When Zr on Hf's site next to a vacancy of O in monoclinic HfO2 (P21/c) (on the O site with 3 Hf neighbours at a mean 2.08 Å, net spin 1 μB at charge +1 and 0 μB at charge 0, in a metastable form at charge 0) is calculated with r2SCAN (remark: this method missed its lab check), the transition level above valence band (+1/0) is 3.36 eV and the transition level below conduction band (+1/0) is 1.23 eV. When Ni_Ti in anatase TiO2 (charge-state-specific ground-state geometry) is calculated with HSE06 (remark: not checked against measurements), the transition level above valence band (-1/-2) is 1.60 eV, the pressure coefficient of the transition level's height above the valence band (-1/-2) is 30 meV/GPa and the pressure coefficient of the transition level's depth below the conduction band (-1/-2) is -31 meV/GPa. When W on S's site in free-standing monolayer 2H-MoS2 is calculated with HSE06 (remark: such values missed their lab check), the transition level above valence band (+2/+1) is -0.41 eV, the transition level below conduction band (+2/+1) is 2.63 eV, the transition level relative to the vacuum level (+2/+1) is -6.79 eV, the transition level above valence band (+1/0) is 0.96 eV, the transition level below conduction band (+1/0) is 1.27 eV and the transition level relative to the vacuum level (+1/0) is -5.42 eV. When B on O's site in HfSiO4 (I41/amd) is calculated with r²SCAN with HSE06 band edges (remark: a charge may not be stable; the host's gap may be too narrow), the transition level above valence band (+1/0) is 4.53 eV, the transition level below conduction band (+1/0) is 2.71 eV, the transition level above valence band (0/-1) is 4.55 eV and the transition level below conduction band (0/-1) is 2.69 eV. When N_i in diamond cubic Si (charge-state-specific ground-state geometry) is calculated with HSE06, the transition level above valence band (0/-1) is 0.88 eV, the pressure coefficient of the transition level's height above the valence band (0/-1) is 36 meV/GPa and the pressure coefficient of the transition level's depth below the conduction band (0/-1) is -54 meV/GPa. We ran r²SCAN with HSE06 band edges + a polaron self-interaction correction on Zn on Ga's site in alpha-Ga2O3 (R-3c) (remark: may be too deep; the host's gap may be too narrow; the carriers probably lie mostly on the host's atoms; this method missed its lab check) and found that its transition level above valence band (0/-1) is 1.43 eV and its transition level below conduction band (0/-1) is 3.21 eV. Measurements on Ga2O3 (β, C2/m) find a defect level above the valence band of 0.79 eV (film, for Zn, deep acceptor, Zn on Ga site, Mg-Zn co-doped, optical absorption). We ran DD-RSH-CAM on Fe_Ge in cristobalite-like GeSe2 (I-42d) (remark: less sure for a partly filled d or f shell; this method missed its lab check) and found that its transition level above valence band (0/-1) is 0.47 eV, its transition level below conduction band (0/-1) is 2.40 eV, its transition level above valence band (-1/-2) is 1.93 eV and its transition level below conduction band (-1/-2) is 0.94 eV. When Ge on Ga's site next to interstitial H in wurtzite GaN (P63mc) (net spin 1 μB at charge +1 and 0 μB at charge 0, in a metastable form at charge 0) is calculated with HISS (remark: one charge is never the lowest (negative U); the pair isn't bound at some charges; this method missed its lab check), the transition level above valence band (+1/0) is 2.93 eV and the transition level below conduction band (+1/0) is 1.12 eV. We ran r2SCAN on Ir_Ga in CuAu-I ordered InGaAs2 (P-4m2) (μ_tot(q = +1) = 1 μB, μ_tot(q = 0) = 2 μB) (remark: the spin is unsure; one charge would lose its carrier to a band; this method missed its lab check) and found that its transition level above valence band (+1/0) is 0.32 eV and its transition level below conduction band (+1/0) is -0.02 eV. When Cu_In in bixbyite In2O3 (Ia-3) (indium site having 6 oxygen neighbours, mean distance 2.18 Å, excess of spin-up over spin-down worth 3 μB at charge +1 and 2 μB at charge 0) is calculated with DD-r²SCAN (remark: the spin is unsure; the host itself traps this carrier about as well), the transition level above valence band (+1/0) is 0.84 eV and the transition level below conduction band (+1/0) is 2.68 eV. We ran DD-r²SCAN on the Vac_As–Vac_B center in cubic BAs (charge-state-specific ground-state geometry) (remark: not checked against measurements) and found that its transition level above valence band (+1/0) is 0.10 eV, its pressure coefficient of the transition level's height above the valence band (+1/0) is -31 meV/GPa and its pressure coefficient of the transition level's depth below the conduction band (+1/0) is 25 meV/GPa. When N-site Si substitutional in a freestanding hexagonal BN sheet is calculated with HSE06 (remark: such values missed their lab check), the transition level above valence band (+1/0) is 0.22 eV, the transition level relative to the vacuum level (+1/0) is -6.35 eV, the transition level above valence band (0/-1) is 3.26 eV and the transition level relative to the vacuum level (0/-1) is -3.31 eV. We ran r²SCAN+rVV10+SOC on chromium interstitial embedded in the layer of an unsupported 2H-MoTe2 monolayer (remark: such values missed their lab check) and found that its transition level above valence band (+2/+1) is -0.46 eV, its transition level below conduction band (+2/+1) is 1.50 eV, its transition level relative to the vacuum level (+2/+1) is -5.40 eV, its transition level above valence band (+1/0) is 0.23 eV, its transition level below conduction band (+1/0) is 0.81 eV and its transition level relative to the vacuum level (+1/0) is -4.72 eV. When an adatom of Ti on free-standing monolayer 1T-HfS2 is calculated with HSE06 (remark: a charge is only barely stable; such values missed their lab check), the transition level above valence band (-1/-2) is 2.45 eV, the transition level below conduction band (-1/-2) is -0.27 eV and the transition level relative to the vacuum level (-1/-2) is -4.61 eV. We ran r²SCAN+rVV10 on an adatom of Au on the Se face of free-standing Janus 2H-MoSSe monolayer (remark: such values missed their lab check) and found that its transition level above valence band (+1/0) is 0.08 eV, its transition level below conduction band (+1/0) is 1.59 eV, its transition level relative to the vacuum level (+1/0) is -5.80 eV, its transition level above valence band (0/-1) is 1.39 eV, its transition level below conduction band (0/-1) is 0.28 eV and its transition level relative to the vacuum level (0/-1) is -4.49 eV. We ran PBEsol on r²SCAN geometries on an V atom inserted into amorphous SiO2 (ensemble mean over amorphous models, lowest-energy site in each) (remark: not checked against measurements; a learned potential made the glass) and found that its transition level above valence band (+3/+2) is 0.19 eV, its transition level above valence band (+2/+1) is 2.72 eV and its transition level above valence band (+1/0) is 3.23 eV.